Computed values

SiO2 on Si(001) under 1.5% biaxial compression, O atom (bonded to 2 Si at 1.62 to 1.64 Å with an angle of 131°; 2.5 Å from the defect's centre; 2.9 Å into the amorphous SiO2 from the interface) at an O vacancy (charge 0; 2.7 Å into the amorphous SiO2 from the interface) in a stack by PBEsol ΔSCF on HSE06 geometries (remark: atoms' shifts narrowly missed their lab check; one small model of the interface) → O 1s CLS vs. mean BE inside defect-free a-SiO₂ -0.53 eV, initial-state O 1s CLS vs. the mean line of the defect-free a-SiO₂ interior -0.12 eV, final-state contribution to the O 1s core-level shift relative to the mean line inside defect-free amorphous SiO₂ -0.41 eV
amorphous InGaZnO_x (In/Ga/Zn molar ratio 1/3/6), O atom (neighbours Ga at 1.81 Å (which has 3 O), Ga at 1.88 Å (4 O), Zn at 1.98 Å (4 O); 2.61 Å from the defect) at an O vacancy holding two H (charge 0; as two H on metals; the missing O was bonded to 2 Ga and 1 Zn; nearest metals Ga at 1.8 Å, Ga at 1.9 Å, Zn at 2.5 Å, Ga at 2.6 Å and Zn at 3.2 Å) by r2SCAN ΔSCF (remark: not checked against measurements; a learned potential made the glass) → O 1s XPS binding energy shift vs. the mean over O atoms in the defect-free film 0.26 eV
β-Si₃N₄ in #176, defect pair of the O interstitial and Hf incorporated on the Si sublattice, charge 0, atom: O with 1 N at 1.49 Å and 1 Hf at 2.03 Å, part of the defect by PBEsol ΔSCF on r2SCAN geometries (remark: such values missed their lab check) → O 1s XPS chemical shift vs. O on the N site (q = +1) -2.49 eV
amorphous ternary oxide containing indium and gallium in a mole ratio of 1 to 1, O atom (neighbours Ga at 1.84 Å (which has 4 O), Ga at 1.85 Å (4 O), In at 2.20 Å (6 O)), defect-free, melt-quenched sample 6 by HSE06 ΔSCF on r2SCAN geometries (remark: not checked against measurements; a learned potential made the glass) → O 1s XPS binding energy shift vs. the mean over O atoms in the defect-free film -0.28 eV
amorphous SiO₂ on an amorphous InGaZnO₄ substrate, O atom (bonded to 1 H at 0.97 Å, 1 Si at 1.67 Å and 1 Zn at 2.05 Å; bonded to the added H; at the interface) at interstitial H (charge +1; 0.6 Å into the amorphous SiO2 from the interface) in a stack by HSE06 ΔSCF (remark: atoms' shifts narrowly missed their lab check; one small model of the interface) → O 1s core-level shift relative to the same atom in the defect-free structure 3.68 eV
bare Al(111), O atom (in O3Ru; bonded to Ru, and to 2 Al of the surface; one of 2 alike) of reacted RuO4 (split into O3Ru (on Al) and O (on Al)), coverage 0.91 per nm² by RPBE ΔSCF on r2SCAN+rVV10 geometries (remark: not checked against measurements; other products may be lower) → ΔBE(O 1s) vs. O bonded to Ru in RuO₄(g) (adsorbate-free surface work function Φ added) -4.48 eV
clean Cu(100) surface, O atom (bonded to C, and to 2 Cu of the surface; one of 2 alike) of intact adsorbed Mo(CO)6, surface concentration Γ = 0.99 nm⁻² by PBEsol ΔSCF on r2SCAN+rVV10 geometries (remark: not checked against measurements; at best metastable, as a reacted form is lower) → core-level shift (CLS) of O 1s, after addition of the surface's pre-adsorption work function, with respect to O bound to C in the free hexacarbonylmolybdenum(0) molecule -3.67 eV
amorphous HfO₂ on an amorphous InGaZn₄O₇ substrate, O atom (bonded to 1 H at 0.97 Å and 2 Hf at 2.13 to 2.18 Å; bonded to the added H; 4.4 Å into the amorphous HfO2 from the interface) at an O vacancy with added H (charge +3; 5.1 Å into the amorphous HfO2 from the interface) in a stack by HSE06 ΔSCF (remark: atoms' shifts narrowly missed their lab check; one small model of the interface; includes a wider rearrangement of the stack; atoms move off their sites; the passivant doesn't stay bonded at the defect; the defect has rebonded away from its first site) → O 1s core-level shift relative to the same atom in the defect-free structure 2.58 eV